low-density amorphous structure of InGaZnO4 at 4.75 grams per cubic centimetre, In atom (neighbours O at 2.08, 2.20, 2.25 and 2.30 Å; nearest metal Ga at 2.91 Å; 2.83 Å from the defect) with the most spin in its sphere at an O vacancy holding one H (charge 0; as H on metal; the missing O was bonded to 1 In, 1 Ga and 1 Zn; nearest metals Zn at 1.7 Å, Ga at 1.9 Å, In at 2.8 Å, Ga at 3.2 Å and Zn at 3.7 Å)
functional: HSE06 on r2SCAN geometries
remark: a learned potential made the glass; it may ionize in a larger cell; this form is never the stable one in HSE06
s-channel spin population in the atom's projector augmented-wave sphere: 0.166 electrons
l = 1 projected spin population in the atom's PAW augmentation sphere: 0.058 electrons
l = 2 spin population in the atom's PAW augmentation sphere: 0.010 electrons

hydroxylated (-111) surface of monoclinic ZrO2 with 4.5 bridging OH groups per nm², C atom (in C5H7O2; bonded to 3 H and C; one of 2 alike) of reacted acetylacetone (enol) (split into C5H7O2 (on Zr) and H (on O)), θ = 0.75 nm⁻²
functional: r2SCAN on r2SCAN+rVV10 geometries
remark: other products may be lower
net Bader charge of the carbon atom in the ground state: -0.03 e
final-state Bader charge of C, including the core-hole charge: -1.15 e
change in adsorbate Bader electron population from the ground state to the core-hole state (overestimates electron transfer): 0.14
initial-state ΔBE(C 1s) range across like atoms (max − min): 0.11 eV

SiMe3(NMe2) adsorbed on hydroxylated monoclinic HfO2(-111), with 2.3 terminal OH, 2.3 bridging OH and 2.3 H2O per nm², molecular adsorbate, areal density 0.76 nm⁻²
functional: HSE06-D3//r2SCAN+rVV10
remark: not checked against measurements
ΔE_ads (negative means binding): -0.91 eV

Lu-doped wurtzite AlN with Lu on 8.33% of cation sites, (0001) film, +3% epitaxial strain, one Al44Lu4N48 SQS supercell
functional: HSE06 on r2SCAN+rVV10 geometries
remark: this method missed its lab check
computed band gap Eg (counting any defect levels): 4.7 eV

amorphous In-Ga-Zn-O (In:Ga:Zn = 4:2:3), In atom (bonded to 5 O; 2.62 Å from the defect) at an O vacancy holding two H (charge +2; as one H on metal and a hydroxyl; the missing O was bonded to 3 In; nearest metals In at 2.1 Å, In at 2.5 Å, Zn at 2.8 Å, In at 2.9 Å and Zn at 3.4 Å)
functional: HSE06 on r2SCAN geometries
remark: such values missed their lab check, which had only other elements; a learned potential made the glass
C_Q (e²qQ/h) of ¹¹⁵In: 249 MHz

sulfur at the asymmetric (10 -6 -4 1)/(8 -6 -2 -9) grain boundary with 70° misorientation in hexagonal close-packed ruthenium, lowest-energy configuration found, 1.99 solute atoms/nm²
functional: DFT-r2SCAN
remark: not checked against measurements; the solute changed the boundary's structure
mean solute segregation energy relative to the most stable bulk Ru site (negative for binding): -3.22 eV

c-boron arsenide, point defect C_i
functional: DD-RSH-CAM
remark: a lower state may be missing; a charge may not be stable; this method missed its lab check
(0/+) donor level above the valence band: 0.78 eV
(0/+) donor level below the conduction band: 1.02 eV
(-/0) acceptor level above the valence band: 1.01 eV
(-/0) acceptor level below the conduction band: 0.78 eV

the aqueous conversion of [TiO(C2O4)(OH)2]²⁻ (distorted square pyramidal, singlet, ligand bound by 2 carboxyl O) to [Ti(C2O4)(OH)4]²⁻ (octahedral, singlet, ligand bound by 2 carboxyl O), balanced by liquid water; ligand, in any protonation state: oxalate
functional: r2SCAN-D4/SMD//B3LYP-D4 with no outer waters
remark: not checked against measurements
ΔG⦵ at 25 °C: 5.1 kJ mol⁻¹

a-Al2O3 (7.2 OH/nm²), reaction [C2H3O2]* + Ru(tmm)(CO)3 → [C2H3O2]Ru(tmm)(CO)2* + CO (Ru(tmm)(CO)3 = tricarbonyl(trimethylenemethane)ruthenium) at a full inhibitor layer of acetic acid (bound by AcOH + OH* → C2H3O2* + H2O; 5.4 per nm²), supercell area of 1.11 nm²
functional: r2SCAN+rVV10
remark: not checked against measurements; an unconfirmed saddle; one patch of a glass that a learned potential made; the reference layer relaxed to a lower form; the slab has a lower form
saddle-point energy relative to the isolated reactants: 1.22 eV
barrier height measured from the adsorbed state: 1.77 eV

amorphous Si3N4 with surface densities of 4.3 NH2 and 4.3 NH per nm², reaction Mo(CO)6 → MoC6O6(NH2)* (in which the surface's Si-N bond parts, with what it took from the surface in brackets) at a full inhibitor layer of 2,2,6,6-tetramethyl-3,5-heptanedione (enol) (bound by Hthd + NH2* → C11H19O2* + NH3; 1.7 per nm²), at a gas pressure of 10 Pa, in a 1.16 nm² simulation cell
functional: transition-state theory on r2SCAN+rVV10
remark: not checked against measurements; from a constrained structure, not a true saddle; its edge-sharing tetrahedra may be unusually reactive; one patch of a glass that a learned potential made; the final products' energy is unknown; the slab has a lower form; with estimated vibrations
log10 of the net rate per site in s⁻¹ at 150 °C, ignoring competing reactions: -50.1
log10 of the net rate per site in s⁻¹ at 250 °C, ignoring competing reactions: -40.6
log10 of the net rate per site in s⁻¹ at 350 °C, ignoring competing reactions: -34.1

shorted metal-ferroelectric-metal structure of Pca2_1 Hf0.5Zr0.5O2(111) with Ru(0001) as top and bottom electrodes, 6 cation planes thick, ordered alloy, hcp Ru strained to fit the film, abrupt single-domain model, polarization counted from cubic fluorite, polarized from bottom to top, with one O vacancy just under cation plane 2 from the bottom (by its place in the cubic fluorite), on a site that is fourfold in the bulk, one per 45 Å², neutral cell, planes counted from the interface that the polarization points away from
functional: r2SCAN+rVV10
remark: not checked against measurements
DOS(EF) of cation plane 1: 0.086 per eV per cation
DOS(EF) of cation plane 2: 0.0095 per eV per cation
DOS(EF) of cation plane 3: 0.00048 per eV per cation
DOS(EF) of cation plane 4: 0.00041 per eV per cation
DOS(EF) of cation plane 5: 0.0073 per eV per cation
DOS(EF) of cation plane 6: 0.13 per eV per cation

process S(O)2(OH)(OOH) + SiH2(GeH3)2 → H2SO4 + SiH2(GeH3)(OGeH3) in the aqueous phase, 1 mol dm⁻³ in pure water, undissociated forms, no explicit solvent
functional: LC-ωPBE-D3(BJ)/SMD//B3LYP-D4
remark: checked against only a few measurements
change in Gibbs energy on reaction at 25 °C: -437.5 kJ mol⁻¹

SiH2N(C(CH3)(NCH(CH3)2))(CH(CH3)2) adsorbed on the Si-terminated NiSi2(111) surface
functional: rev-vdW-DF2
shortest adsorbate-to-substrate N–Si bond distance: 1.84 angstrom
d_min(Si_ads-Si_surf): 2.34 angstrom
longest C-C bond length in the adsorbate: 1.53 angstrom
largest C-N bond length inside the adsorbate: 1.50 angstrom
N–Si bond length in the adsorbate: 1.84 angstrom
largest Si-H bond length inside the adsorbate: 1.50 angstrom

gaseous Al(tBu), name: (tert-butyl)aluminium
functional: r2SCAN-D4//ωB97X-D3(BJ)
IE_ad: 6.78 eV

OSG network (SiCOH) of composition Si22C22O33H66 with as many CH3 groups as silicon atoms, reaction Si-CH3 + HF → Si-F + CH4 of one molecule with one Si-CH3 bond, transition-state geometry for breaking one typical 1.84 Å bond joining the target Si (neighbors: 3 O, 1 C) to the leaving C (neighbors: 3 H, 1 Si, angles to this bond 109°, 111° and 113°)
functional: r2SCAN+rVV10
remark: the glass is a bond-switching model
imaginary vibrational frequency with the remaining glass atoms frozen: 607 cm^-1
separation between the Si under attack and the departing C: 2.09 angstrom
distance between the attacked Si and the F of the molecule: 2.02 angstrom
distance between the F of the molecule and the transferred H: 1.26 angstrom
leaving C–transferred H separation: 1.27 angstrom

the reaction AlH2(acac)* → AlH2* + acac* on Al/Sc-terminated Al3Sc(111), acac: acetylacetonate
functional: r2SCAN+rVV10//rev-vdW-DF2
remark: this method puts whole depositions too far uphill
surface reaction energy ΔE, each adsorbate in its own cell: 0.00 eV

isolated neutral Sc–Tl atom pair, most stable electronic state found within the spin-unrestricted approach
functional: scalar-relativistic MP2
remark: unlike r2SCAN's
number of spin-up minus spin-down electrons with the atoms 1.2 Å apart: 2
number of spin-up minus spin-down electrons with the atoms 1.5 Å apart: 2
number of spin-up minus spin-down electrons with the atoms 1.6 Å apart: 2

H-covered Ge(001)-2×1, reaction Si2H6(g) + H* → SiH3* + SiH4(g) (exchange with a surface group; the two bonds swap partners) at a surface Ge atom, surface supercell of 2.56 nm²
functional: rev-vdW-DF2//r2SCAN+rVV10
remark: not checked against measurements
ΔE‡ (from the adsorbed state): 2.01 eV
energy of the transition state above the separated reactants: 1.67 eV
Ea,rev (from adsorbed products): 2.28 eV
effective energy barrier including the desorption step (largest climb from any state to any later state): 2.01 eV

bixbyite In2O3 (space group Ia-3), interstitial H, charge +1
functional: DFT-r2SCAN
distance between H and its nearest O neighbour: 0.99 angstrom
radial force constant of the shortest H–O pair: 37.0 eV/Å²
interatomic distance r_H–O (2nd nearest O): 1.77 angstrom
k_stretch(H–O) for the 2nd closest O atom to H: -1.7 eV/Å²
distance between H and its nearest In neighbour: 2.27 angstrom
radial force constant of the shortest H–In pair: 3.0 eV/Å²

unsupported slab model of β-Ga2O3(-201) built from 6 cation layers of the C2/m crystal, indexed on a 12.2 × 3.0 × 5.8 Å cell, 2×1 cell, with 2 × (O replaced by 2 F) on each face per 45 Å² cell
functional: one-shot HSE06 on r2SCAN+rVV10 orbitals and geometries
remark: not checked against measurements
specific surface energy (mean of both faces, relative to the crystal and free HF and H2O at 0 K): -0.2 J m⁻²
energy relative to the bulk β (C2/m) phase and free HF and H2O at 0 K: -55.9 meV per cation
ΔE_rxn per O exchanged for 2 F (clean-slab reference, HF consumed, H2O formed, negative if favored): -1.660 eV
IE shift vs. bare film (from bulk Ev, avg. of both faces): 0.19 eV

Cu (space group Fm-3m), solute W on the (100) surface, unreconstructed, with the step along [011], on the vicinal (9 -1 1) surface with terraces 11.4 Å wide, one W per 7.6 Å of step, with W in place of a top-layer Cu atom in the terrace's middle
functional: DFT-PBEsol
magnetic moment on the W atom: 0.0 μ_B

O(2×1)/Mo(110) with threefold-hollow adsorption at θ_O = 0.5, S atom (in CH3S; bonded to C, and to 3 Mo of the surface) of reacted MeSH (split into CH3S (on Mo) and H (on Mo)), θ = 0.89 nm⁻²
functional: RPBE ΔSCF on r2SCAN+rVV10 geometries
remark: its lab check passed, but had no case like this; other products may be lower
binding energy of the S 2p3/2 photoemission line (zero at the Fermi level, calibrated using one measured line): 162.37 eV

Al7BN8 (space group Cm), point defect In_Al, ordered alloy, 4b site with 4 N nearest neighbors at an average distance of 1.90 Å, under the growth conditions most favorable for the defect, Δμ_In = 0 eV and Δμ_Al = -2.23 eV relative to the elemental phases
functional: r2SCAN with HSE06 band edges
remark: the host itself is unstable; the chemical potentials are unsure; not checked against measurements
formation energy at the VBM for charge state +2: 0.72 eV
formation energy at the VBM for charge state 0: 1.40 eV
formation energy at the VBM for charge state -1: 6.16 eV
formation energy at the VBM for charge state -2: 11.08 eV
E_form (EF at midgap): 1.40 eV

the gas-phase reaction WO(OtBu)4 → WO(OH)(OtBu)3 + Me2C=CH2
functional: ωB97M(2)//PBE0-D3(BJ)
remark: not checked against measurements
heat of reaction at 298 K (ΔH, negative if exothermic): 70.5 kJ mol⁻¹

4H-SiC (space group P63mc), B on C's site next to interstitial H, 4H polytype, charge -1, spin 1/2, on the quasi-cubic site of C, about Cs symmetry, nucleus: C with 4 Si at 1.87 to 1.89 Å, 3.44 Å from the atom with the most spin
functional: PBEsol on HSE06 geometries
remark: this charge is never the stable one
¹³C Fermi contact term a: 28.7 MHz
¹³C anisotropic hyperfine parameter b (A∥ = a + 2b): 1.80 MHz
spin-up minus spin-down electron count in the atom's Voronoi cell: 0.021 electrons

gas-phase dissociative electron attachment e⁻ + Cu(CNMe) → Cu + CNMe⁻ (as loosely held pieces), CNMe: methyl isocyanide
functional: PBE0-D3(BJ)//ωB97X-D3(BJ)
remark: not checked against measurements
thermochemical reaction threshold ΔE(0 K): 1.07 eV

the aqueous cleavage of the Ge-Ge bond of Ge(GeH3)2(OH)-GeH3 (a cluster model of germanium) by HF2⁻, 3 further explicit waters, etchant at 1 mol/L, direct path with no adduct
functional: ωB97M-V/SMD//B3LYP-D4
remark: this method missed its lab check; ωB97M-V's barriers for Ge and SiGe are far above those from measured etch rates
Gibbs free energy barrier at 25 °C (largest rise from the reactants or any preceding minimum): 135.3 kJ mol⁻¹
log10(k_Eyring/s⁻¹) per bond at 25 °C with 1 mol/L etchant: -10.9
decimal logarithm of the second-order Eyring rate coefficient per bond in dm³ mol⁻¹ s⁻¹ at 25 °C and infinite dilution: -10.9

the gas-phase ion-pair formation e⁻ + AlCl(NMe2)2 → AlCl(NMe2)⁺ + NMe2⁻ + e⁻
functional: r2SCAN-D4//ωB97X-D3(BJ)
remark: not checked against measurements
thermochemical reaction threshold ΔE(0 K): 10.41 eV

Rh(acac)(cod) adsorbed on Rh(111) precovered with 5.7 NH per nm², 1.57 nm² cell, acac: acetylacetonate, cod: 1,5-cyclooctadiene
functional: rev-vdW-DF2
longest C-C bond length in the adsorbate: 1.54 angstrom
largest Rh-O bond length inside the adsorbate: 2.05 angstrom
largest C-O bond length inside the adsorbate: 1.29 angstrom
largest Rh-C bond length inside the adsorbate: 2.13 angstrom

the gas-phase reaction Si(CH3)2(N(CH3)2)2 + Si(OCH3)(OSiH3)3 → Si(CH3)2(OCH3)(N(CH3)2) + Si(OSiH3)3(N(CH3)2), second reactant: a molecular model of a methoxy group; surface modeled: silica
functional: ωB97X-D3(BJ)
Δ‡S at 298 K and 1 bar (singlet PES, referenced to separated reactants): -294.5 J/(mol K)
ZPE(TS) − ΣZPE(isolated reactants) for the singlet path: 17.4 kJ mol⁻¹

SiH3 adsorbed on Si-terminated CoSi2(111) precovered with 3.6 CO per nm², 1.12 nm² cell
functional: r2SCAN+rVV10//rev-vdW-DF2
remark: the same calculation in rev-vdW-DF2 missed its lab check on clean surfaces
E_f (vs. SiH4(g), H2(g)): -0.72 eV
ΔE_ads relative to the clean surface (positive = weaker adsorption): 0.29 eV

an extra Co atom in hydrogenated amorphous silicon carbide (SiC:H) with 42% H, Fermi level at mid-gap
functional: DD-PBE0 on r2SCAN geometries
remark: not checked against measurements; the glass is a bond-switching model
preferred charge state: 0.00 e